First-principles data

r2SCAN on r2SCAN+rVV10 geometries run on amorphous Si2N2O with 1.7 NH2, 3.4 OH and 3.4 NH per nm², surface Si atom (bonded to 3 O and N; 1.8 Å below the surface's top heavy atom) (remark: one small patch, and a learned potential made the glass; the surface is metastable, as it has a lower form) finished: Si Bader charge (ground state) = 3.18 e, Bader charge of Si with the core hole (hole charge included) = 3.36 e
r²SCAN run on ScRu₆P₄ (space group No. 187), geometry optimized at the r²SCAN level finished: (ρ₀λ)_a, constant mean free path = 43.4 ×10⁻¹⁶ Ω m², ρλ along the c axis at constant λ = 9.71 ×10⁻¹⁶ Ω m², resistivity × mean free path (constant MFP, based on direction-averaged conductivity) = 20.1 ×10⁻¹⁶ Ω m²
transition-state theory on rev-vdW-DF2//r2SCAN+rVV10 run on amorphous WO3 with 4.1 OH per nm² (a model of tungsten's native oxide), reaction C4H9S* + H2O → BuSH + OH* at a full inhibitor layer of butanethiol (bound by BuSH + OH* → C4H9S* + H2O; 4.1 per nm²), 1.46 nm² cell, gas at 10 Pa (remark: r2SCAN+rVV10 missed its lab check on layers' densities and losses; one patch of a glass that a learned potential made; with estimated vibrations) finished: Arrhenius activation energy of the gaseous product's desorption step, 250 °C = 0.48 eV, log10(k_des/s⁻¹) of the gaseous product at 250 °C = 11.8
r2SCAN-D4/SMD//B3LYP-D4 run on the aqueous cleavage of the Si-O bond of Si(OH)3-OSiF3 (a cluster model of SiO2) by F⁻, 3 further explicit waters, etchant at 1 mol/L, associative path (remark: this method missed its lab check) finished: overall free-energy barrier ΔG‡ (25 °C, largest climb from the reactants or any earlier minimum) = 23.0 kJ mol⁻¹, log₁₀(k_TST/s⁻¹) per bond (25 °C, [etchant] = 1 M) = 8.8